Computed values

| Compound | Case | Method | Theoretical gap between the filled and empty levels at Γ (in a periodic sheet of 96 atoms) [eV] |
|---|---|---|---|
| one H2O molecule on free-standing monolayer h-BN with a triangular nine-atom hole (six B and three N) whose 9 rim atoms each carry one H | in its physisorption well on the way out | HSE06-D3(BJ) on r2SCAN+rVV10 geometries | 5.20 |